Crystal & Symmetry & Method & θ$_{D}$ from elastic constants [K] \\
\hline
CsTlIn2Br4 & P2/m & PBEsol & 112.7 \\
Rb2MgSiS4 & I-42m & PBEsol & 248.1 \\